DFT results

Q: What does r²SCAN linear response give for shandite Co3S2Sn2 (transition: Curie)?
A: The mean-field Curie temperature by linear response is 126 K, the Curie-Weiss temperature by linear response is 126 K and the magnon bandwidth by linear response is 299 meV.